Calculated properties

formula & space group & system & method & remark & result \\
\hline
reaction 4 HfCpCl3(g) + 1/2 H2(g) + 2 SiH4(g) → HfSi2(s) + 3 HfCl4(g) + 17/2 C2H2(g) + 3 CH4(g) & - & - & rev-vdW-DF2 & this method missed its lab check, putting depositions too far uphill & ΔE$_{elec}$ of reaction 17.76 eV; ΔG$_{rxn}$ (200 °C, each gas at 1 bar) 11.29 eV; ΔG$_{rxn}$ (300 °C, each gas at 1 bar) 10.01 eV; ΔG$_{rxn}$ (400 °C, each gas at 1 bar) 8.72 eV \\
dimerized Si$_{0.5}$Ge$_{0.5}$(100)-(2×1) with all dimer atoms singly capped by hydrogen & - & etch step (*Ge)(*Si)GeF2 + HF(g) + H2O(g) → (*Si)GeF3 + *GeH + H2O(g) (HF breaking the Ge-Ge back bond, with H2O as the proton's relay; once the site has reacted with 1 HF), at the Ge that starts bonded to F at 1.75, F at 1.77, Si at 2.39 and Ge at 2.42 Å, whose 2.42 Å bond breaks, 1.22 nm² cell & r2SCAN+rVV10 & its k-points omit Γ, so the gap may be too wide; one random arrangement of the alloy & highest occupied level of the slab relative to the vacuum level before reaction -5.43 eV; lowest unoccupied orbital energy of the initial slab on the absolute vacuum scale -3.69 eV; top of the slab's occupied states relative to vacuum at the end of the step, with any evolved gas removed -5.65 eV \\
YAG garnet & - & gold dopant on an yttrium site & r2SCAN & the spin is unsure & number of unpaired spins in charge state +2 2; number of unpaired spins in charge state +1 1; number of unpaired spins in charge state 0 0.0; number of unpaired spins in charge state -1 1; number of unpaired spins in charge state -2 0.0; Au local moment for q = +2 (PAW sphere) 0.39 μ_B \\
added fluorine atom in amorphous Ti$_{47}$N$_{33}$O$_{20}$ & - & in one cell, at the highest saddle of the easiest endless path, with nearby atoms Ti 2.01, Ti 2.16, O 2.28, Ti 2.42, Ti 2.47 Å away, without zero-point energy & PBEsol on rescaled r2SCAN geometries & not checked against measurements; the glass itself settled at a saddle, which makes this unsure; a cell of the glass isn't fully settled; the settled glass's own saddles weren't calculated, which makes the barrier unsure; a most stable site has a host atom moved to another place, and a lower one may have been missed; for H in metallic glasses such barriers are mostly above the measured ones; a learned potential made the glass & diffusion barrier 2.71 eV \\
BiSbTe$_3$ & P2/m & rhenium dopant on a bismuth site, an ordered alloy & DD-RSH-CAM & - & d$_{min}$(Re–Te), q = +1 2.74 Å; Δr(Re) from the lattice site, q = +1 0.30 Å; d$_{min}$(Re–Te), q = 0 2.70 Å; Δr(Re) from the lattice site, q = 0 0.27 Å \\
amorphous Ga-Zn mixed oxide with a molar Ga-to-Zn ratio of 5:1 & - & O atom (bonded to 2 Ga and 1 Zn at 1.81 to 2.02 Å), defect-free, quenched sample 4 & LAK on r2SCAN geometries & such values missed their lab check; a learned potential made the glass & ¹⁷O quadrupole coupling constant (C_Q) 4.99 MHz \\
amorphous In-Zn mixed oxide with a molar In-to-Zn ratio of 1:2 & - & In atom (bonded to 4 O; 3.59 Å from the defect) at an O vacancy holding two H (charge 0; as two H on metals; the missing O was bonded to 1 In and 3 Zn; nearest metals Zn at 1.8 Å, In at 1.8 Å, Zn at 2.2 Å, Zn at 2.7 Å and In at 3.2 Å) & HSE06 on r2SCAN geometries & such values missed their lab check, which had only other elements; a learned potential made the glass & ¹¹⁵In NQCC (C_Q) -247 MHz \\
monoclinic zirconia & - & carbon dopant on an oxygen site, on the O site with 3 Zr neighbours at a mean 2.09 Å, net spin 2 μB at charge +2 and 1 μB at charge +1, in a metastable form at charge +1 & r2SCAN & one charge is never the lowest (negative U); the spin is unsure; such barriers missed their lab check, and real ones can be far lower & Marcus electron-capture barrier, q = +2 0.21 eV \\
unsupported 8-cation-layer Hf$_{0.5}$Zr$_{0.5}$O$_2$ (011) slab cleaved from the monoclinic P21/c phase & - & Hf and Zr in alternate planes, with 1 HF taken up on each face per 38 Å² cell & r2SCAN+rVV10 & not checked against measurements; sensitive to the arrangement of H & avg. bond length (cation layer no. 1 from the higher-vacuum-level surface) 2.083 Å; avg. bond length (cation layer no. 2 from the higher-vacuum-level surface) 2.133 Å; avg. bond length (cation layer no. 3 from the higher-vacuum-level surface) 2.132 Å; avg. bond length (cation layer no. 4 from the higher-vacuum-level surface) 2.132 Å; avg. bond length (cation layer no. 5 from the higher-vacuum-level surface) 2.132 Å; avg. bond length (cation layer no. 6 from the higher-vacuum-level surface) 2.131 Å \\
amorphous In-Ga mixed oxide with a molar In-to-Ga ratio of 1:2 & - & In atom (bonded to 5 O at 2.09 to 2.29 Å), defect-free, quenched sample 4 & r2SCAN with semicore states & such values missed their lab check, which had only other elements; a learned potential made the glass & ¹¹⁵In NQCC (C_Q) -277 MHz \\
bixbyite indium oxide & - & silicon–oxygen defect pair (Si$_\text{In}$–O$_\text{i}$), charge -1, C1 symmetry, local vibrational mode: the 5th highest of 6 found about its light atoms, mostly of atoms other than the defect's Si and O & r2SCAN & its lab check passed, but had no case like this; further local modes may be missing & harmonic vibrational frequency 684 cm⁻¹; harmonic wavenumber after ¹⁶O → ¹⁸O isotopic substitution of the defect's oxygen 683 cm⁻¹; harmonic vibrational frequency with one ¹⁶O atom 2.48 Å from the defect's O replaced by ¹⁸O 661 cm⁻¹ \\
elementary step Al(N(CH$_3$)$_2$)3(ads) → Al(N(CH$_3$)$_2$)2(ads) + N(CH$_3$)$_2$(ads) on O-precovered RuAl(100) (Al termination, 16.1 O nm⁻²) & - & 1.61 nm² cell & RPBE//rev-vdW-DF2 & the surface itself rearranges; the layer rearranges into a lower form than its reference; counts from the reactant's rearranged layer; the top may be too high, as its layer is in a higher form than the reactant's; may include a further rebuilding of the surface; only an estimate, as no saddle converged & forward activation barrier from the adsorbed reactant 1.27 eV \\
Si–Si bond scission by OH⁻ in water for the silicon model cluster Si(SiH$_3$)(OH)$_2$–SiH$_3$ & - & 2 further explicit waters, etchant at 1 mol/L, associative path & DLPNO-CCSD(T)/CBS//B3LYP-D4 plus ωB97M-V/SMD solvation & this method missed its lab check; the change with temperature is unreliable & log₁₀(k$_{TST}$/s⁻¹) per bond (80 °C, [etchant] = 1 M) 4.9 \\
•Si≡C3 defect near the Al$_2$O$_3$/4H-SiC(0001) interface & - & 0.8 Å into the 4H-SiC from interface 1, the Si face, (0001), of 4H-SiC against Al2O3, total charge 0, reaction: Si• + NH3 → Si-NH2 + H & HISS & one path at one site in one model; an end point may not be fully relaxed; the climb out of an intermediate well exceeds this barrier; more than one step, with one saddle converged; not checked against measurements & reverse barrier 1.39 eV \\
α-cristobalite SiO$_2$(101) surface with 4.9 single silanol groups per nm² & - & band of the C-C stretch of CH bonded to two C and Hf (mixed with the bend of CH bonded to two C and Hf; the higher in wavenumber of 2 such; 4 modes per cell) at the reacting site before the step O-Hf(C5H5)2Cl* + H2O → O-Hf(C5H5)2(OH)* + HCl (earlier: HfCp2Cl2 binds at O-H and loses Cl as HCl), 1.6 nm² cell & rev-vdW-DF2 & - & mean bond length ⟨r⟩ of the stretching bonds 1.421 Å \\
PtAl$_2$ (platinum dialuminide) & Fm$\bar{3}$m & freestanding 1.08-nm-thick (100)-oriented thin film, 7 atomic layers, both faces Al-terminated, 300 K, current along [001] & PBEsol + non-self-consistent spin-orbit coupling on rescaled r2SCAN geometries & not checked against measurements & ballistic conductance per unit width at E − E$_F$ = -0.2 eV 8.45 G₀/nm; ballistic conductance per unit width at E − E$_F$ = -0.1 eV 9.30 G₀/nm; ballistic conductance per unit width at E − E$_F$ = +0.1 eV 8.44 G₀/nm; ballistic conductance per unit width at E − E$_F$ = +0.2 eV 9.49 G₀/nm \\